{"compound": "Na3AuO", "space_group": "Pm-3m, no. 221", "method": "PW91", "formation energy per atom [eV atom⁻¹]": -0.9}
{"compound": "Bi5SbSe9", "system": "nanosheet", "method": "PET-OMAD-S (machine-learned potential)", "formation energy per atom [eV atom⁻¹]": -0.3}